At the HSE06 level, Ti3TaC2N2 (R-3m) shows a DOS within ~0.4 eV of EF of 0.294 states/eV per atom.
According to HSE03, a Hf_Ta center (3-fold site) in AlTa3C2 MAX phase (16.7% Hf substitution) has a DOS within ~0.4 eV of EF of 0.251 states/eV per atom.
At the r2SCAN+D3(BJ)-ATM level, a S_Se center (3-fold site) in GaMo4Se8 (I-4m2) (on 1 of 16 sublattice sites) (remark: doubtful: the cells may differ in a second way, such as a distortion that only some of them made, so their differences needn't come from the stated change) shows a DOS within ~0.4 eV of EF of 0.281 states/eV per atom, a spin polarization around the Fermi energy of -15.80 %, a total spin moment ms of the cell of 1.993 Bohr magnetons and a largest single-site spin moment (m_max) of 0.218 Bohr magnetons.
At the HISS level, Sr4Zn2AlSi5 (P-6m2) shows a DOS within ~0.4 eV of EF of 0.289 states/eV per atom.
At the AM05 level, Ta7Nb5Cr4 (P-43m) shows a DOS within ~0.4 eV of EF of 1.249 states/eV per atom.
According to HSE12s, a v_Si^0 center in AuYSi (P-6m2) (36-site supercell) has a DOS within ~0.4 eV of EF of 0.437 states/eV per atom.
According to PBEsol, Cu4W (C2/m) has a DOS within ~0.4 eV of EF of 0.458 states/eV per atom.
According to r2SCAN+rVV10, CrZrHf2N4 (Pmmm) has a DOS within ~0.4 eV of EF of 0.307 states/eV per atom, a spin polarization around the Fermi energy of 9.13 % and a largest single-site spin moment (m_max) of 2.732 Bohr magnetons.